Calculated properties

We ran HSE06 on an O-vacancy center near the interface of a nitrided SiO<sub>2</sub> gate dielectric on polar-oriented 4H-SiC (3.9 Å into the amorphous SiO<sub>2</sub> film, measured from interface 1 (Si-polar (0001) surface of 4H-SiC in contact with nitrided SiO<sub>2</sub>), site with 2-fold coordination to Si) (remark: one site in one model) and found that its net spin moment, q = +2 is 0.00 μB and its smallest Si-Si interatomic distance across the vacant site (charge state +2) is 4.10 angstrom.